Computed values

MoO2Cl2 adsorbed on a full inhibitor layer of CF3COOH (bound by CF3COOH + OH* → C2O2F3* + H2O; 3.4 per nm²) on amorphous SiO2 with 4.1 OH per nm² (1.45 nm² cell, gas at 10 Pa) was studied in transition-state theory on HSE06-D3(BJ)//r²SCAN+rVV10 (remark: not checked against measurements; one patch of a glass that a learned potential made; the slab has a lower form; with estimated vibrations), where its log10 of the equilibrium fractional coverage by the intact molecule, ignoring reactions (400 °C) equals -10.2.